compound  symmetry  functional  net magnetic moment [μB per atom]
Hf6W2C7  P-3m1  r²SCAN  0.00